{"formula": "LaTaNbAu2", "sg": "I-4m2, No. 119", "xc": "HSE", "remark": "doubtful: the cell is unstable against strain in DFT", "C11 [GPa]": 110.2, "C12 [GPa]": 139.4, "C13 [GPa]": 108.7, "C33 [GPa]": 158.0, "C44 [GPa]": 42.35}
{"formula": "ordered CdBr0.75Cl1.25", "sg": "Pm, No. 6", "xc": "rVV10", "remark": "doubtful", "harmonic mean of the directional hole effective masses [m₀]": 1.295}